Task: estimate the r2SCAN+rVV10 result for an intact Si–O bond near the interface between HfO2 and Si(001) (0.4 Å into the Si from interface 1, the upper (001) face of Si against HfO2, total charge 0, reaction: Si-O + H2O → Si-OH + H-O) (remark: one path at one site in one model; the bonds that change differ from those named; not checked against measurements).
Answer: energy of the initial state relative to the neutral site alone and H2O in the gas -0.23 eV, energy of the transition state relative to the neutral site alone and H2O in the gas 1.26 eV and energy of the final state relative to the neutral site alone and H2O in the gas 0.49 eV

Task: estimate the RPBE result for an O vacancy near the interface of GeO2 on Ge(001) (5.1 Å into the amorphous GeO2 from interface 2, total charge 0, reaction: Ge-Ge + H2O → Ge-OH + H-Ge) (remark: one path at one site in one model; may include a change elsewhere in the stack; not checked against measurements).
Answer: energy of the initial state relative to the neutral site alone and H2O in the gas 0.11 eV and energy of the final state relative to the neutral site alone and H2O in the gas -0.21 eV